TiPdAu in Cmme, 2 + 2 superlattice by PBEsol -> mean distance from Pd to its 10 nearest neighbours 2.751 Å